HSE06@PBE gives a 2D form of BiSbTe3 a calculated band-gap energy of 1.23 eV. hybrid DFT (HSE06) gives titanite-type CaGe2O5 (C2/c, #15) (at 4 GPa) a calculated band-gap energy of 4.85 eV. HSEsol gives orthorhombic V-Al compound V2Al (Cmcm, #63) a calculated band-gap energy of 0.00 eV. hybrid DFT (HSE06) predicts that rhombohedral Ba3ZnO4 (barium zinc oxide) (R-3c, #167) has a calculated band-gap energy of 3.46 eV. hybrid DFT (HSE06) predicts that trigonal PdPtCoTe6 (palladium platinum cobalt telluride) (P312, #149) has a calculated band-gap energy of 0.00 eV. DFT (r2SCAN) gives monoclinic Zr2TiWN4 (zirconium titanium tungsten nitride) (C2/m, #12) a calculated band-gap energy of 0.00 eV. HISS gives cubic SrNbS3 (strontium niobium sulfide) (Pm-3m, #221) a calculated band-gap energy of 0.00 eV. r2SCAN+D3(BJ) predicts that hexagonal CaMgGe (calcium magnesium germanide) (P-62m, #189) (+0.8% uniaxial strain along [0001]) (remark: doubtful: the gap is so narrow that the bands may be crossed or inverted) has a calculated band-gap energy of 0.08 eV. hybrid DFT (HSE06) gives orthorhombic Zr-Fe-Cd compound Zr6FeCd5 (Immm, #71) (on the lattice of Zr6FeZn5) a calculated band-gap energy of 0.00 eV. HISS gives monoclinic C24H20O4 (P21/c, #14) (at 4 GPa) a calculated band-gap energy of 0.75 eV. DD-RSH-CAM gives zincblende cadmium selenide (F-43m, #216) (+1.5% uniaxial strain along [111]) a calculated band-gap energy of 1.52 eV. Experiment gives unstrained CdSe (sphalerite, F-43m) a band gap of 1.7 eV (300 K, direct). HSE12s gives monoclinic GeK2Rb2SiZn2 (Cm, #8) (Cm order with 67% unlike pairs) a calculated band-gap energy of 0.71 eV. DFT-PBEsol predicts that HfZr2PtAu2Al3 (Amm2) (-1.5% biaxial strain in the (001) plane) has a calculated band-gap energy of 0.00 eV. PBEsol0 predicts that trigonal CsInSnF6 (cesium indium tin fluoride) (P312, #149) has a calculated band-gap energy of 5.48 eV. optB88-vdW predicts that trigonal Ta3MoN2 (tantalum molybdenum nitride) (P3m1, #156) (+1.5% biaxial strain in the (0001) plane) has a calculated band-gap energy of 0.00 eV. LAK gives orthorhombic Ru4Al5Ge (ruthenium aluminum germanide) (Cmmm, #65) a calculated band-gap energy of 0.00 eV.